Computed values

| crystal | space group | functional | ε″ (interband, 0.5 eV) | ε″ (interband, 0.75 eV) | ε″ (interband, 1 eV) | ε″ (interband, 1.25 eV) | ε″ (interband, 1.5 eV) | ε″ (interband, 2 eV) |
|---|---|---|---|---|---|---|---|---|
| TaNi2Au | I-4m2 | DFT-r2SCAN | 29 | 23 | 18 | 19 | 23 | 27 |